1. Hf5NiAl3 in P63/mcm: DFT (r2SCAN) calculated bandgap 0.0 eV
2. Ca6ScCr(BO3)6 in #148: hybrid DFT (HSE06) calculated bandgap 5.4 eV
3. BaCe(CO3)2F in #166: hybrid DFT (HSE06) calculated bandgap 4.6 eV
4. stannite Cu2ZnGeS4 in #121: an optimally tuned hybrid with spin-orbit coupling calculated bandgap 1.8 eV [measured: band gap 2.25 eV (stannite, 300 K, direct)]
5. NH4CdCl3-type RbPbI3: hybrid DFT (HSE06) calculated bandgap 3.1 eV
6. Mg2ZnS3 in #36: hybrid DFT (HSE06) calculated bandgap 4.2 eV
7. BaSr3Sb2O in #107: hybrid DFT (HSE06) calculated bandgap 1.3 eV
8. VAsO4 in #60: DD-r²SCANH with spin-orbit coupling calculated bandgap 4.7 eV
9. Ba2LaBiO6 in #12: hybrid DFT (HSE06) calculated bandgap 3.5 eV [measured: optical gap 1.77 eV (monoclinic double perovskite, powder, diffuse reflectance)]
10. layered perovskite Sr2Nb2O7 in #36: DD-RSH-CAM with spin-orbit coupling calculated bandgap 5.4 eV [measured: band gap 3.9 eV (layered perovskite)]
11. LiBiO2 in #129: DD-r²SCANH with spin-orbit coupling calculated bandgap 1.4 eV
12. OsGa3 in #136: hybrid DFT (HSE06) calculated bandgap 1.1 eV
13. Cd2ZnTe2Se in Cmc21: DD-r²SCANH with spin-orbit coupling calculated bandgap 1.9 eV
14. Pb3ZrTi2O9 in #25: hybrid DFT (HSE06) calculated bandgap 3.4 eV
15. CsCuSe4 in P212121: hybrid DFT (HSE06) calculated bandgap 2.0 eV
16. Co3Pt5 in #65: DFT (r2SCAN) calculated bandgap 0.0 eV
17. Cu2PdTe6 in #162: hybrid DFT (HSE06) calculated bandgap 0.0 eV
18. InS in #58: DD-RSH-CAM with spin-orbit coupling calculated bandgap 2.4 eV [measured: band gap 2.07 eV (β, orthorhombic, indirect)]
19. Ho2O2S in #164: hybrid DFT (HSE06) (remark: 4f levels left out) calculated bandgap 4.1 eV
20. Mg2HgCdSe4 in #121: r²SCAN+rVV10 calculated bandgap 1.5 eV
21. wolframite-type ScTaO4 in #13, start: r²SCAN: GW (G0W0@r²SCAN) calculated bandgap 6.4 eV
22. Y5Ge2Sb2 in #64: r²SCAN+rVV10 calculated bandgap 0.0 eV
23. Ti3Re2Ga in #123: DFT (r2SCAN) calculated bandgap 0.0 eV
24. Ba3GeO4 in Pmn21: hybrid DFT (HSE06) calculated bandgap 3.5 eV
25. Ca2Bi2Se5 in #164: hybrid DFT (HSE06) calculated bandgap 1.6 eV
26. Sc5Zr3N8 in #166: DFT (r2SCAN) calculated bandgap 0.0 eV
27. Ca5Al2Sb6 in #55: hybrid DFT (HSE06) calculated bandgap 0.6 eV [measured: band gap 0.5 eV]
28. mu-Ta6Fe7: DFT (r2SCAN) calculated bandgap 0.0 eV
29. Zr3Sb in #223: r²SCAN+rVV10 calculated bandgap 0.0 eV
30. GaAlSb2 in I-42d: G0W0 with spin-orbit coupling calculated bandgap 1.3 eV
31. AlSiCN in #156: DD-r²SCANH calculated bandgap 5.0 eV
32. Na3ScF6 in R3: DD-r²SCANH calculated bandgap 13.3 eV